Computed values

compound; method; calculated energy band gap [eV]
LiMgPdSn-type CoFeSnTi; DFT-r2SCAN; 0.0